When a 2D slab of ordered In₀.₅Ga₀.₅Se₀.₅S₀.₅ is calculated with PBEsol+D3 (remark: doubtful: it includes the strain energy of another functional's geometry), the enthalpy of mixing from the two-dimensional end members InGaS₂ and InGaSe₂ of the same structure type is 3.269 meV/atom.